1. amorphous ZnSnO3 network, reaction Zn-O + H2 → Zn-H + H-O of one molecule with one Zn-O bond, representative Zn–O bond of 2.06 Å, attacked Zn 5-coordinated by O, leaving O bonded to 2 Sn and 2 Zn at 104°, 109° and 110° to the bond, transition state: r2SCAN+rVV10 (remark: a learned potential made the glass; reducing the cations instead may be far more favourable; the attacked bond doesn't fully break; a higher saddle may lie on the way) net atomic charge on the attacked Zn (Bader) 1.29 e, net Bader charge on the departing O -1.23 e, Bader charge of the molecule-derived attacking H -0.33 e, Bader charge of the transferred hydrogen 0.40 e